DFT (PBE) run on rock-salt HfC [Fm-3m] finished: average volume per atom = 13 Å3/atom
r2SCAN meta-GGA run on NbSiC2 [P3m1], N substituting for C (site 1 of 6), 5.56% N finished: density of states N(E) averaged over approximately EF ± 0.4 eV = 0.173 states/eV per atom